Na₂W₂O₇ (space group Cmc2₁), (010) surface by band alignment in G0W0 (on r²SCAN's bands) => IP (G0W0) 7.73 eV, G0W0 electron affinity of the most stable surface 3.75 eV
Mg₂GaPN₄ (space group Pmn2₁), (110) surface by band alignment in G0W0 (on r²SCAN's bands) => IP (G0W0) 5.79 eV, G0W0 electron affinity 1.12 eV, VBO for holes coming from CdTe (G₀W₀, most stable face) -0.50 eV, minimum carrier injection barrier from CdTe in G0W0 -0.50 eV, G₀W₀ CBO vs. CdTe at the lowest-energy facet 3.37 eV
ordered Ba₁.₅Sr₀.₅MgSi₂O₇ (space group Cm), (001) surface by band alignment in G0W0 (on r²SCAN's bands) => IP (G0W0) 5.19 eV, G0W0 electron affinity -2.42 eV, VBO for holes coming from CdTe (G₀W₀, most stable face) -1.10 eV, minimum carrier injection barrier from CdTe in G0W0 -1.10 eV, G₀W₀ CBO vs. CdTe at the lowest-energy facet 6.91 eV
MgHfO₃ (space group R3̄), (112̄0) surface by band alignment in G0W0 (on r²SCAN's bands) => IP (G0W0) 9.30 eV, G0W0 electron affinity 1.68 eV
Sm₃TmO₆ (space group R3̄), (213̄4) surface by G0W0 from r²SCAN, with the vacuum from r²SCAN (remark: 4f levels left out) => IP (G0W0) 6.41 eV, G0W0 electron affinity 0.30 eV
Sr2CaWO6 (space group I4/m), (110) surface by band alignment in G0W0 (on r²SCAN's bands) (remark: from the mean of two faces 0.9 eV apart; about 1.2 eV more on a face of like energy; the crystal distorts in a learned potential) => IP (G0W0) 6.75 eV, G0W0 electron affinity of the most stable surface 1.62 eV
LiBiO₂ (space group P4/nmm), (001) surface by band alignment in G0W0 (on r²SCAN's bands) (remark: the crystal distorts in a learned potential) => IP (G0W0) 5.02 eV, G0W0 electron affinity 3.38 eV
Bi₃InTa₄O₁₆ (space group P2), (100) surface, against: CdTe by band alignment in G0W0 (on r²SCAN's bands) => IP (G0W0) 6.35 eV, G0W0 electron affinity 1.91 eV, G₀W₀ CBO vs. CdTe at the lowest-energy facet 2.58 eV, VBO for holes coming from CdTe (G₀W₀, most stable face) 0.05 eV, minimum carrier injection barrier from CdTe in G0W0 0.05 eV
Lu2GeO5 (space group C2/c), (110) surface by band alignment in G0W0 (on r²SCAN's bands) (remark: about 0.5 eV more on a face of like energy) => IP (G0W0) 8.95 eV, G0W0 electron affinity of the most stable surface 2.59 eV
BaSnF₄ (space group P4/nmm), (001) surface by band alignment in G0W0 (on r²SCAN's bands) => IP (G0W0) 7.68 eV, G0W0 electron affinity 1.64 eV
Y₃Sn₆N₁₁ (space group P4bm), (100) surface, atoms: as cut by band alignment in G0W0 (on r²SCAN's bands) => IP (G0W0) 5.75 eV, G0W0 electron affinity 3.69 eV
CdZn₂Te₃ (space group Cc), (010) surface by band alignment in G0W0 (on r²SCAN's bands) => IP (G0W0) 6.19 eV, G0W0 electron affinity of the most stable surface 3.97 eV
AlAsSe3 (space group Cmc21), (010) surface by band alignment in G0W0 (on r²SCAN's bands) => IP (G0W0) 6.09 eV, G0W0 electron affinity of the most stable surface 4.52 eV
NaGeSbO₅ (space group C2/c), (100) surface by band alignment in G0W0 (on r²SCAN's bands) (remark: about 0.8 eV more on a face of like energy) => IP (G0W0) 9.21 eV, G0W0 electron affinity of the most stable surface 4.05 eV
BeInAlTe₄ (space group I4̄), (102) surface, against: ZnTe by band alignment in G0W0 (on r²SCAN's bands) => IP (G0W0) 6.49 eV, G0W0 electron affinity 4.37 eV, conduction-band discontinuity ΔEC with respect to ZnTe (one-shot GW) -0.83 eV, G0W0 hole injection barrier from ZnTe 0.30 eV, minimum carrier injection barrier from ZnTe in G0W0 -0.83 eV
alpha-SrSiO₃ (space group C2/c), (101̄) surface, atoms: as cut by band alignment in G0W0 (on r²SCAN's bands) => IP (G0W0) 9.57 eV, G0W0 electron affinity 1.69 eV
Cd4ZnTe5 (space group R3m), (01-120) surface by band alignment in G0W0 (on r²SCAN's bands) => IP (G0W0) 6.22 eV, G0W0 electron affinity of the most stable surface 4.44 eV
KSmGeSe4 (space group P21), (100) surface, against: water by band alignment in G0W0 (on r²SCAN's bands) (remark: 4f levels left out) => IP (G0W0) 6.97 eV, G0W0 electron affinity 3.81 eV, height of the G0W0 conduction band minimum above the proton reduction level at pH 7 0.21 eV, G0W0 driving force for oxygen evolution at pH 7 1.72 eV, lesser of the hydrogen and oxygen evolution margins in neutral water from single-shot GW 0.21 eV
Mg₂P₂Se₆ (space group R3̄), (0001) surface by band alignment in G0W0 (on r²SCAN's bands) => IP (G0W0) 7.28 eV, G0W0 electron affinity of the most stable surface 3.67 eV
wolframite InTaO₄ (space group P2/c), (001) surface by band alignment in G0W0 (on r²SCAN's bands) => IP (G0W0) 8.68 eV, G0W0 electron affinity 2.92 eV
LiGe3SbTe5 (space group R3m), (11-20) surface by band alignment in G0W0 (on r²SCAN's bands) => IP (G0W0) 5.39 eV, G0W0 electron affinity of the most stable surface 4.36 eV
zinc-blende AlSb, (110) surface, against: water by band alignment in G0W0 (on r²SCAN's bands) => IP (G0W0) 5.70 eV, height of the G0W0 conduction band minimum above the proton reduction level at pH 7 0.31 eV, G0W0 driving force for oxygen evolution at pH 7 0.45 eV, limiting overpotential available for splitting neutral water at the most stable facet from one-shot GW 0.31 eV; vs measured: ionisation energy 5.22 eV (single crystal, (110) face, 2e+17 carriers per cm³, 300 K, p-type, photoemission threshold)
Ba₂SiTe₄ (space group P2₁/m), (101̄) surface by band alignment in G0W0 (on r²SCAN's bands) => IP (G0W0) 5.04 eV, G0W0 electron affinity 2.72 eV
ordered Ga₁.₇₅Al₀.₂₅O₃ (space group P1̄), (110) surface by band alignment in G0W0 (on r²SCAN's bands) => IP (G0W0) 8.71 eV, G0W0 electron affinity of the most stable surface 3.47 eV